Simulation summary

compound & system & method & remark & result \\
\hline
As_Si at the 7-fold CoSi$_2$/Si(001) interface & 2D concentration of 1.69×10¹⁴ atoms per cm² & r2SCAN meta-GGA & an idealized interface; this method failed its lab check & ΔΦ$_{Bn}$ (doped − undoped) -0.41 eV \\
hexagonal MoSe$_2$(0001)/cubic ZnGa$_2$O$_4$(111) interface & - & r²SCAN+rVV10 with HSE06 band edges & - & VBO (film − the substrate) 0.27 eV; CBO (film − the substrate) -2.75 eV \\
Pd(111)/SiC(110) (zinc blende structure) interface & - & r²SCAN+rVV10 & this method failed its lab check & reversible work per unit area to separate the interface into two free surfaces 3.85 J m-2; work of adhesion (limited to the metal's work of cohesion) 3.78 J m-2; contact angle θ 0 ° \\
amorphous HfO$_2$/crystalline AuMo interface, interfacial oxygen 2 nm⁻² & - & r²SCAN with HSE06 band edges & a learned potential made the glass; doubtful & φ$_{Bp}$ 3.331 eV \\
film of ferroelectric orthorhombic ZrO$_2$(110) on face-centered cubic Ag(110) & - & r²SCAN+rVV10 & an idealized interface; this method failed its lab check & inverse interface capacitance (electronic response only) 1.5 m²/F; interface contribution to EOT (frozen ions) 0.5 Å \\
MoIr3 on H-terminated diamond(111) & - & r²SCAN with HSE06 band edges & this method failed its lab check & φ$_{Bn}$ 4.32 eV; φ$_{Bp}$ 0.98 eV \\
tetragonal CdGeAs$_2$(101) with a cubic TaN(100) overlayer & - & r²SCAN+rVV10 with HSE06 band edges & this method failed a lab check: a barrier's change between two metals on one substrate & φ$_{Bn}$ 0.07 eV; φ$_{Bp}$ 0.39 eV \\
film of hexagonal WC(10$\bar{1}$0) on cubic Sc$_4$C$_3$(110) & - & r²SCAN+rVV10 & - & minimum interfacial distance 1.54 Å; interfacial dipole 2.62 eV \\
Pt$_7$Cu deposited on 3C-SiC(110) & - & r²SCAN with HSE06 band edges & this method failed its lab check & φ$_{Bn}$ 0.56 eV; φ$_{Bp}$ 1.66 eV \\
Ga(010)/AlN(11$\bar{2}$0) (wurtzite structure) interface & - & r²SCAN+rVV10 with HSE06 band edges & - & φ$_{Bn}$ 2.47 eV \\
Pt$_3$Sn(111)/HfSiO$_4$(101) (zircon structure) interface & - & r²SCAN+rVV10 & this method failed a lab check: a work of adhesion's change between two substrates & reversible work per unit area to separate the interface into two free surfaces 1.36 J m-2; work of adhesion (limited to the metal's work of cohesion) 1.36 J m-2; contact angle θ 102 ° \\
tetragonal Sm$_2$O$_2$Te(103)/tetragonal Bi$_2$O$_2$Se(103) interface & - & r²SCAN+rVV10 with HSE06 band edges & 4f levels left out & VBO (film − the substrate) 0.81 eV \\